Computed values

cubic PbTiO$_{3}$ (Pm$\bar{3}$m) was studied in HSE, where its computed band gap equals 2.77 eV.
Within r²SCAN, tetragonal SrCuMnAs$_{2}$ (I$\bar{4}$m2) is found to have a mean atomic volume of 20.6 Å³ per atom.
Within GGA-PBEsol, a sheet of NbVS2Se2 is found to have an average DOS within approximately ±0.2 eV of the Fermi level of 0.622 states/eV per atom and a spin polarization near the Fermi level of 6.38 %.
Within GGA-PBE, orthorhombic LaScS$_{3}$ (Pnma) (-2.25% (010) biaxial strain) is found to have a directional harmonic mean hole mass ⟨1/m$_{h}$*⟩⁻¹ of 0.489 m_e.
Within MACE-MPA-0 (machine-learned potential), ScBSb2 (Cm) (remark: without LO-TO splitting) is found to have a highest phonon wavenumber at q = 0 (without LO–TO splitting) of 733 cm^-1.
Within GGA-PBE, tetragonal LaMgBiSb (P4/nmm) is found to have a mean atomic volume of 29.3 Å³ per atom.
Within GGA-PBEsol, H2HgGeO4 (Pmc21) (on the lattice of H2HgSiO4) (remark: doubtful: a control may not isolate what it is meant to, or may not be quite as described) is found to have a directional harmonic mean hole mass ⟨1/m$_{h}$*⟩⁻¹ of 1.631 m_e.
Within r²SCAN, PbSn4Te5 (I4/mmm) is found to have a formation energy of -0.31 eV per atom.
tetragonal Ba$_{2}$ZrPbO$_{6}$ (P4/mmm) was studied in r²SCAN (remark: doubtful: it includes the strain energy of another functional's geometry), where its formation energy equals -2.79 eV per atom.
Within DFT-LDA, TaNbMo2P4 (Pmm2) (remark: doubtful: it includes the strain energy of another functional's geometry) is found to have a formation energy of -0.92 eV per atom.
Within GGA-PBE, cubic double perovskite Cs$_{2}$AgSbI$_{6}$ is found to have a mean atomic volume of 44.7 Å³ per atom.
A two-dimensional (2D) nanosheet of CrNbSe$_{4}$ was studied in GGA-PBEsol, where its average DOS within approximately ±0.2 eV of the Fermi level equals 0.437 states/eV per atom, its spin polarization near the Fermi level equals 12.84 % and its maximum local spin moment equals 2.441 μB.